iridium (Ir) in Fm-3m, No. 225, Cu randomly substituted for Ir, defect-to-lattice-site ratio 12.0:100; PBEsol; typical spacing from one copper atom to the closest other copper atom: 2.65 Å; typical distance d(Cu–Ir) to the closest Ir atom: 2.67 Å; typical spacing from one iridium atom to the closest other iridium atom: 2.68 Å